First-principles data

MgBe2(PO4)2 (space group P-3, No. 147), (01-11) slab by r²SCAN -> ionization energy 7.74 eV